First-principles data

When Ir2AuZn8 (space group Cmmm) is calculated with r2SCAN, the states at the Fermi level is 0.33 per eV per atom. We ran r2SCAN on Y<sub>3</sub>GeSe<sub>2</sub> (space group #71) and found that its states at the Fermi level is 0.27 per eV per atom.